InGa3P4 [R3m] / DFT-LDA / conduction-band effective mass 0.11 m_0